First-principles data

Task: estimate the ωB97M-V/SMD//B3LYP-D4 result for the aqueous TaO(OH)2-OTaO(OH)2 + HF2⁻ reaction (Ta–O cleavage, Ta2O5 cluster model) (+1 explicit H₂O, etchant 1 mol/L, metal coordinates the incoming group first) (remark: this method missed its lab check; includes the metal's uptake of water; the metal may hold too few waters; with so few waters the separated reactants lie too high, so the etchant seems too reactive; forms with a further bridge, which can be much lower, were left out).
Answer: ΔG of the reactant complex vs. separated reactants (25 °C) -15.9 kJ/mol, G_rel of the 1st TS (forming Ta–F bond, 25 °C, zero at separated reactants) -11.4 kJ/mol, ΔG of the first intermediate (bond unbroken, new non-aqua ligand on the metal) vs. separated reactants at 25 °C -78.6 kJ/mol, G(TS2) − G(separated reactants) for the Ta–F bond-forming and H-transfer step at 25 °C -59.0 kJ/mol, Gibbs free energy of the second intermediate (bond intact, new non-water ligand on the metal) relative to the separated reactants at 25 °C -130.5 kJ/mol and free energy of the third transition state (Ta-O bond breaking) with respect to the isolated reactants at 25 °C -69.9 kJ/mol